Computed values

tetragonal Li₃MgPd₂Ge₂ (space group I4̄2d)
functional: r2SCAN, from the optical spectrum
plasma energy of the free electrons: 6.48 eV

Mg3Hg2 (space group P4/mbm), wavelength: 250, thickness: 10
functional: PBE, from the optical spectrum
plasma energy of the free electrons: 7.07 eV

CrB-type zirconium monosilicide
functional: r2SCAN+rVV10, from the optical spectrum
plasma energy of the free electrons: 3.70 eV

tetragonal HfTaPb₅Te (space group P4/nmm), wavelength: 633, thickness: 10
functional: r2SCAN+rVV10, from the optical spectrum
plasma energy of the free electrons: 4.93 eV

NiAs-type rhodium monotelluride, wavelength: 633, thickness: 10
functional: PBEsol, from the optical spectrum
plasma energy of the free electrons: 5.91 eV

tetragonal LiBiSb₂ (space group P4/mmm)
functional: r2SCAN+rVV10, from the optical spectrum
plasma energy of the free electrons: 9.18 eV

Ca3Pd (space group Cmcm), wavelength: 633, thickness: 10
functional: PBEsol, from the optical spectrum
plasma energy of the free electrons: 2.54 eV

Pt3Ga2Al4 (space group P-3m1)
functional: r2SCAN, from the optical spectrum
plasma energy of the free electrons: 7.74 eV